Computed values

Calculations on substitutional copper on the titanium site in TiSnO₄ in Cmmm with the study of a defect (r²SCAN, against HSE06's band edges) yield a defect formation energy E_f (EF at midgap, most favorable chemical potentials) of 1.79 eV.